Calculated properties

ZrPtAg [I4mm], cell parameters taken from TiPtAg
functional: HISS
electronic DOS in a window of about ±0.2 eV centered on the Fermi energy: 0.251 states/eV per atom
average Fermi velocity: 7.405 10⁵ m/s

Ti2NbMoN2 [Imm2], on the lattice of Ti2VMoN2
functional: r²SCAN+D3(BJ)+SOC
electronic DOS in a window of about ±0.2 eV centered on the Fermi energy: 0.452 states/eV per atom

TaCoGe [P4/nmm]
functional: PBEsol
electronic DOS in a window of about ±0.2 eV centered on the Fermi energy: 0.424 states/eV per atom
isotropic shear modulus μ (Hill approximation): 97.73 GPa
polycrystalline Young's modulus (Hill): 255.8 GPa
elastic modulus C11: 309.9 GPa
elastic modulus C12: 167.6 GPa
elastic modulus C13: 161.5 GPa

NbMo [Imma]
functional: r²SCAN+SOC
electronic DOS in a window of about ±0.2 eV centered on the Fermi energy: 0.579 states/eV per atom
average Fermi velocity: 6.756 10⁵ m/s

BaMgZn [P4/nmm], cell parameters taken from BaMgAu
functional: PBEsol
remark: doubtful: the average over energy may be far from the value at the Fermi level itself, and can even change the other way
electronic DOS in a window of about ±0.2 eV centered on the Fermi energy: 0.752 states/eV per atom

LaCaNiCu [Amm2]
functional: PBEsol
electronic DOS in a window of about ±0.2 eV centered on the Fermi energy: 0.738 states/eV per atom
isotropic shear modulus μ (Hill approximation): 20.22 GPa
polycrystalline Young's modulus (Hill): 53.53 GPa
polarization-averaged intraband plasma energy: 3.621 eV
bulk resistivity × MFP, directional mean: 15.15 10⁻¹⁶ Ω m²
Hill-averaged Poisson ratio: 0.324

Cu3Ni [I4/mmm]
functional: WC
electronic DOS in a window of about ±0.2 eV centered on the Fermi energy: 0.454 states/eV per atom
average Fermi velocity: 5.469 10⁵ m/s

InSb [P4/nmm]
functional: LDA
electronic DOS in a window of about ±0.2 eV centered on the Fermi energy: 0.277 states/eV per atom